Computed values

According to transition-state theory on optB88-vdW//r²SCAN+rVV10 (no better than guessing on published processes), the initial uptake of tricarbonyl(2,3-dimethylbutadiene)ruthenium with no inhibitor on bare Pt(111) versus methylated amorphous SiO2 (a model of SiOCH), with 2.8 Si-CH3 and 1.4 OH per nm² (precursor at 10 Pa) (remark: r2SCAN+rVV10 missed its lab check on sticking probabilities; first steps on ideal surfaces, not a film's selectivity; one patch of a glass that a learned potential made; the slab may have a lower form; this approach missed its lab check on selectivity; uptake on Pt(111) may be too high; uptake on SiOCH may be too low) has a log10 of the uptake rate on Pt(111) over that on SiOCH (150 °C) of 10.5.